Compound & Symmetry & Theory & Optical absorption edge at 1 μm⁻¹ (direct transitions only) [eV] & Calculated absorption edge offset above E_g [eV] & Optical absorption edge at 10 μm⁻¹ (direct transitions only) [eV] & Direct absorption coefficient at 589 nm [per μm] & Ideal solar cell efficiency for a 0.5 μm thick absorber with direct absorption only [%] \\
\hline
CsMgAuSe₂ & #67 & r2SCAN+rVV10 shifted to the HSE06 gap & 3.20 & 0.24 & 3.87 & 0.00 & 3.2 \\
Yb(SeO₃)Cl & #62 & r2SCAN shifted to the HSE06 gap & 4.10 & 0.02 & 4.20 & 0.00 & 0.0 \\
Na₂CuCrF₇ & #62 & r2SCAN+U shifted to the HSE06 gap & 4.33 & 0.00 & 5.44 & 0.00 & 0.0 \\
Gd(OH)₂I & #11 & r2SCAN+rVV10 shifted to the HSE06 gap & 3.90 & 0.15 & 5.28 & 0.00 & 0.1 \\